Simulation summary

According to HSE06 on r²SCAN+rVV10 geometries, Ti_Ga at the 180° (10-10) domain wall in wurtzite GaN (zigzag inversion domain boundary (IDB*), charge state q = +1, one defect per 99 Å² of wall, planar wall motion) (remark: not checked against measurements) has a domain-wall propagation barrier in the absence of the defect, at equal wall area of 3.425 eV.
At the PBEsol on r²SCAN+rVV10 geometries level, C substituting for O at the 180° domain wall on (010) in ferroelectric orthorhombic (Pca2_1) Hf0.5Zr0.5O2 (tetragonal distortion in antiphase across a Pbca-like boundary, polar layers not offset, cation planes alternating along the c axis, net charge -2, defect at nonpolar parent coordinates (0.25, 0.75, 0.25), O site of coordination number 3, 53 Å² of boundary per defect, boundary motion with O traversing the cation plane) (remark: not checked against measurements) shows a domain-wall propagation barrier in the absence of the defect, at equal wall area of 0.729 eV.
According to r²SCAN on r²SCAN+rVV10 geometries, Ta in place of Hf paired with N in place of O at the 180° domain wall on (010) in polar orthorhombic (Pca21) Hf0.5Zr0.5O2 (with the tetragonal pattern kept and the polar layers in register, cations ordered in planes that alternate along c, charge 0, defect at (0, 0, 0) and (0.25, -0.25, 0.25) of the non-polar parent's cell, 3-fold O site, one defect per 53 Å² of wall, wall moving with oxygen staying in its cation tetrahedron) (remark: not checked against measurements) has a domain-wall propagation barrier in the absence of the defect, at equal wall area of 0.158 eV.
At the PBEsol on r²SCAN+rVV10 geometries level, La in place of Zr at the 180° domain wall on (100) in polar orthorhombic (Pca21) ZrO2 (with the tetragonal pattern reversed and the polar layers in register, charge -1, defect at (0, 0, 0) of the non-polar parent's cell, one defect per 51 Å² of wall, wall moving with oxygen crossing the cation plane) (remark: not checked against measurements) shows a domain-wall propagation barrier in the absence of the defect, at equal wall area of 0.086 eV.
At the PBEsol on r²SCAN+rVV10 geometries level, La_Hf–V_O complex at the 180° (100) domain wall in orthorhombic Pca2_1 Hf0.5Zr0.5O2 (with the tetragonal pattern reversed and the polar layers in register, cations ordered in planes that alternate along c, charge +1, defect at (0, 0, 0) and (-0.25, -0.25, -0.25) of the non-polar parent's cell, 3-fold O site, one defect per 51 Å² of wall, wall moving with oxygen crossing the cation plane) (remark: not checked against measurements) shows a domain-wall propagation barrier in the absence of the defect, at equal wall area of 0.116 eV.
At the r²SCAN on r²SCAN+rVV10 geometries level, O in place of N at the 180° domain wall on (21-30) in wurtzite AlN (an IDB* with a kink every 2½ cells, whose step moves those kinks, at +2% biaxial strain across the polar axis, charge +1, one defect per 82 Å² of wall) (remark: not checked against measurements) shows a domain-wall propagation barrier in the absence of the defect, at equal wall area of 0.843 eV.
At the HSE06 on r²SCAN+rVV10 geometries level, B substituting for Hf at the 180° domain wall on (010) in ferroelectric orthorhombic (Pca2_1) Hf0.5Zr0.5O2 (with tetragonal displacements inverted across the wall and no slip of the polar layers, giving local Pbca order, alternating cation planes normal to c, charge state -1, defect occupying (0, 0, 0) in reduced coordinates of the nonpolar parent, 53 Å² of wall per defect, wall motion taking oxygen across the cation plane) (remark: not checked against measurements) shows a domain-wall propagation barrier in the absence of the defect, at equal wall area of 0.849 eV.
At the r²SCAN+rVV10 level, H substituting for O at the 180° domain wall on (010) in ferroelectric orthorhombic (Pca2_1) Hf0.5Zr0.5O2 (X2^- mode keeps its sign across the DW, polar layers unshifted, [001] layered cation ordering, q = +1, O_3c site at (0.25, 0.75, 0.25) in the nonpolar reference cell, 1 defect/53 Å² of DW, DW motion by O shifts inside the cation tetrahedra) (remark: not checked against measurements) shows a domain-wall propagation barrier in the absence of the defect, at equal wall area of 0.141 eV.
According to r²SCAN+rVV10, La_Hf–V_O complex at the 180° (100) domain wall in orthorhombic Pca2_1 HfO2 (tetragonal order retained and polar layers in registry across the DW, defect charge +1, sites (0.5, 0, 0.5) and (0.25, -0.25, 0.75) of the nonpolar reference cell, O site coordination 3, 1 pair/51 Å² of DW, DW propagation by intra-tetrahedral O displacement) (remark: not checked against measurements; depends on the cell's width) has a domain-wall propagation barrier in the absence of the defect, at equal wall area of 0.308 eV.
According to LDA on r²SCAN+rVV10 geometries, O-bound H⁺ at the 180° DW on (100) in o-ZrO2 (Pca2_1) (with the tetragonal pattern reversed and the polar layers in register, charge +1, defect at (0.25, 0.25, 0.25) of the non-polar parent's cell, 4-fold O site, one defect per 51 Å² of wall, wall moving with oxygen crossing the cation plane) (remark: not checked against measurements) has a domain-wall propagation barrier in the absence of the defect, at equal wall area of 0.103 eV.
According to LDA on r²SCAN+rVV10 geometries, wz-AlN with V_Al at the 180° DW on (10-10) (zigzag inversion domain boundary (IDB*), charge state q = -3, one defect per 93 Å² of wall, planar wall motion) (remark: not checked against measurements) has a domain-wall propagation barrier in the absence of the defect, at equal wall area of 2.976 eV.
According to r²SCAN+rVV10, O_N at the 180° (21-30) domain wall in wurtzite GaN (stepped IDB* (a kink each 2½ cells), propagating through movement of those kinks, net defect charge +1, one defect in each 87 Å² of wall) (remark: not checked against measurements) has a domain-wall propagation barrier in the absence of the defect, at equal wall area of 1.138 eV.
At the r²SCAN+rVV10 level, Ti_Al at the 180° (11-20) domain wall in wurtzite AlN (armchair IDB, q = +1, 1 defect per 107 Å² of wall, rigid planar wall motion) (remark: not checked against measurements) shows a domain-wall propagation barrier in the absence of the defect, at equal wall area of 2.042 eV.
At the HSE06 on r²SCAN+rVV10 geometries level, Y_Hf–V_O complex at the 180° (010) domain wall in orthorhombic Pca2_1 Hf0.5Zr0.5O2 (X2^- mode changes sign across the DW, polar layers unshifted (locally Pbca), [001] layered cation ordering, q = +1, pair at (0, 0, 0) and (-0.25, -0.25, 0.25) in the nonpolar reference cell, O_3c site, 1 pair/53 Å² of DW, DW motion by O shifts across the cation plane) (remark: not checked against measurements) shows a domain-wall propagation barrier in the absence of the defect, at equal wall area of 0.849 eV.
At the PBEsol on r²SCAN+rVV10 geometries level, scandium replacing aluminum paired with a vacancy of nitrogen at the 180-degree domain wall on (11-20) in wurtzite AlN (armchair inversion domain wall kept flat as it moves, net defect charge +1, positions (0.333, 0.667, 0) and (0.333, 0.667, -0.5) in the non-polar parent unit cell, 107 Å² of wall per defect pair) (remark: not checked against measurements) shows a domain-wall propagation barrier in the absence of the defect, at equal wall area of 1.873 eV.
At the PBEsol on r²SCAN+rVV10 geometries level, W in place of Hf at the 180° domain wall on (010) in polar orthorhombic (Pca21) HfO2 (with the tetragonal pattern reversed and the polar layers in register, which is locally Pbca, charge +2, defect at (0, 0, 0) of the non-polar parent's cell, one defect per 106 Å² of wall, wall moving with oxygen crossing the cation plane) (remark: not checked against measurements) shows a domain-wall propagation barrier in the absence of the defect, at equal wall area of 1.488 eV.
According to r²SCAN on r²SCAN+rVV10 geometries, a proton bound to O at the head-to-tail 90° domain wall on (101) in tetragonal PbTiO3 (charge +1, defect at (0.5, 0, 0.5) of the non-polar parent's cell, one defect per 89 Å² of wall) (remark: not checked against measurements; a lower bound) has a domain-wall propagation barrier in the absence of the defect, at equal wall area of 0.047 eV.
According to HSE06 on r²SCAN+rVV10 geometries, scandium substituting for titanium at the 180-degree domain wall on (100) in tetragonal PbTiO3 (biaxially clamped to SrTiO3 along a and b, defect charge state -1, located at (0.5, 0.5, 0.5) of the paraelectric parent cell, periodic wall area 65 Å² per defect, wall moved without bending) (remark: not checked against measurements; may not be converged with the cell's length) has a domain-wall propagation barrier in the absence of the defect, at equal wall area of 0.402 eV.
At the r²SCAN on r²SCAN+rVV10 geometries level, Mg in place of Al at the 180° domain wall on (10-10) in wurtzite AlN (the zigzag inversion boundary IDB*, at -2% biaxial strain across the polar axis, charge -1, one defect per 92 Å² of wall, wall moving held flat) (remark: not checked against measurements) shows a domain-wall propagation barrier in the absence of the defect, at equal wall area of 3.798 eV.
According to PBEsol on r²SCAN+rVV10 geometries, Ti substituting for Hf at the 180° domain wall on (100) in ferroelectric orthorhombic (Pca2_1) HfO2 (defect of charge 0 at (0, 0, 0) in paraelectric parent coordinates, one per 51 Å² of wall, tetragonal pattern unreversed, polar layers unshifted, oxygen staying within its cation tetrahedron as the wall advances) (remark: not checked against measurements; depends on the cell's width) has a domain-wall propagation barrier in the absence of the defect, at equal wall area of 0.321 eV.
According to PBEsol on r²SCAN+rVV10 geometries, Al substituting for Hf at the 180° domain wall on (110) in ferroelectric orthorhombic (Pca2_1) Hf0.5Zr0.5O2 (with the tetragonal pattern reversed and the polar layers in register, cations ordered in planes that alternate along c, charge -1, defect at (0, 0, 0) of the non-polar parent's cell, one defect per 74 Å² of wall, wall moving with oxygen crossing the cation plane) (remark: not checked against measurements; depends on the cell's width) has a domain-wall propagation barrier in the absence of the defect, at equal wall area of 0.256 eV.
According to r²SCAN+rVV10, C_N at the 180° (21-30) domain wall in wurtzite AlN (stepped IDB* (a kink each 2½ cells), propagating through movement of those kinks, net defect charge -1, one defect in each 123 Å² of wall) (remark: not checked against measurements) has a domain-wall propagation barrier in the absence of the defect, at equal wall area of 1.518 eV.
According to r²SCAN on r²SCAN+rVV10 geometries, Y in place of Al paired with O in place of N at the 180° domain wall on (10-10) in wurtzite AlN (the zigzag inversion boundary IDB*, charge +1, defect at (0.333, 0.667, 0) and (0.333, 0.667, -0.5) of the non-polar parent's cell, one defect per 93 Å² of wall, wall moving held flat) (remark: not checked against measurements) has a domain-wall propagation barrier in the absence of the defect, at equal wall area of 3.110 eV.
According to LDA on r²SCAN+rVV10 geometries, Ce_Al at the 180° (11-20) domain wall in wurtzite AlN (armchair IDB, q = +1, 1 defect per 107 Å² of wall, rigid planar wall motion) (remark: not checked against measurements) has a domain-wall propagation barrier in the absence of the defect, at equal wall area of 1.946 eV.
According to LDA on r²SCAN+rVV10 geometries, N in place of O at the 180° domain wall on (010) in polar orthorhombic (Pca21) ZrO2 (with the tetragonal pattern reversed and the polar layers in register, which is locally Pbca, charge -1, defect at (0.25, 0.75, 0.25) of the non-polar parent's cell, 3-fold O site, one defect per 54 Å² of wall, wall moving with oxygen crossing the cation plane) (remark: not checked against measurements) has a domain-wall propagation barrier in the absence of the defect, at equal wall area of 0.690 eV.
According to PBEsol on r²SCAN+rVV10 geometries, N in place of O at the 180° domain wall on (010) in polar orthorhombic (Pca21) Hf0.5Zr0.5O2 (with the tetragonal pattern reversed and the polar layers in register, which is locally Pbca, cations ordered in planes that alternate along c, charge -1, defect at (0.25, 0.25, 0.25) of the non-polar parent's cell, 4-fold O site, one defect per 53 Å² of wall, wall moving with oxygen crossing the cation plane) (remark: not checked against measurements) has a domain-wall propagation barrier in the absence of the defect, at equal wall area of 0.729 eV.
According to PBEsol on r²SCAN+rVV10 geometries, H_N at the 180° (11-20) domain wall in wurtzite AlN (armchair IDB, q = +2, 1 defect per 107 Å² of wall, rigid planar wall motion) (remark: not checked against measurements) has a domain-wall propagation barrier in the absence of the defect, at equal wall area of 1.873 eV.
At the r²SCAN+rVV10 level, tetragonal Fe-doped BaTiO3 with the Fe_Ti–V_O pair sitting at its 180° (100) domain wall (a and b held at SrTiO3 values, defect charge +1, coordinates (0.5, 0.5, 0.5) and (0.5, 0.5, 0) referred to the paraelectric parent cell, one complex in 65 Å² of wall, propagation under a planar-wall constraint) (remark: not checked against measurements) shows a domain-wall propagation barrier in the absence of the defect, at equal wall area of 0.296 eV.
At the r²SCAN+rVV10 level, W substituting for Hf at the 180° domain wall on (010) in ferroelectric orthorhombic (Pca2_1) Hf0.5Zr0.5O2 (tetragonal pattern preserved, polar layers aligned, layered cation ordering alternating along c, charge state +2, defect at (0, 0, 0) in the nonpolar parent cell, one defect per 53 Å² of wall area, wall motion with O remaining inside its cation tetrahedron) (remark: not checked against measurements) shows a domain-wall propagation barrier in the absence of the defect, at equal wall area of 0.141 eV.
At the PBEsol on r²SCAN+rVV10 geometries level, Si_Al at the 180° (21-30) domain wall in wurtzite AlN (kinked IDB* (one kink per 2½ cells) advancing by kink motion, +4% biaxial strain in the plane normal to the polar axis, defect charge +1, wall area per defect 83 Å²) (remark: not checked against measurements) shows a domain-wall propagation barrier in the absence of the defect, at equal wall area of 0.581 eV.
At the r²SCAN+rVV10 level, Al_Zr–V_O complex at the 180° (010) domain wall in orthorhombic Pca2_1 ZrO2 (sign change of the tetragonal order parameter at a locally Pbca wall, polar sheets in register, charge +1 defect at (x, y, z) = (0, 0, 0) and (0.25, -0.25, -0.25) of the nonpolar parent cell, 3-fold O site, one such defect every 54 Å² of wall, O crosses the metal plane during wall migration) (remark: not checked against measurements) shows a domain-wall propagation barrier in the absence of the defect, at equal wall area of 0.656 eV.
According to LDA on r²SCAN+rVV10 geometries, Al_Zn at the 180° (10-10) domain wall in wurtzite ZnO (zigzag inversion domain boundary (IDB*), charge state q = +1, one defect per 201 Å² of wall, planar wall motion) (remark: not checked against measurements) has a domain-wall propagation barrier in the absence of the defect, at equal wall area of 3.099 eV.